First-principles data

harmonic transition-state theory on r2SCAN+rVV10//rev-vdW-DF2 predicts that the reaction Ru(cod)(CO)3* → Ru(cyclo[CCH2CH2CHCHCH2CH2CH])(CO)3* + H* on Ru(0001) precovered with 7.5 NH per nm² (1.59 nm² cell, cod: 1,5-cyclooctadiene) (remark: the same calculation in rev-vdW-DF2 missed its lab check on clean surfaces' barriers; the layer has a lower arrangement that the search missed; the barrier may be too high, as the path starts above the reactants' lowest state; the saddle has no imaginary mode on a rigid slab; may be too fast, as any rise to the separated fragments isn't counted) has a log10 of the reactive sticking probability at 300 °C, assuming no blocking by the layer of 0.0.
BEEF-vdW + harmonic transition-state theory on rescaled rev-vdW-DF2 geometries and vibrations predicts that outward boron transport at the (100)-oriented molybdenum surface (B coverage 1.3 nm⁻², lowest-energy subsurface site (depth ≤ 2.15 Å) → lowest-energy adsorption site) (remark: not checked against measurements; a host atom moved far off its site; metastable, as a structure with a displaced host atom lies lower; the saddle leads to a state with a displaced host atom) has a decadic logarithm of the 200 °C rate coefficient in s⁻¹ of 7.1, a decadic logarithm of the 300 °C rate coefficient in s⁻¹ of 8.1 and a decadic logarithm of the 400 °C rate coefficient in s⁻¹ of 8.9.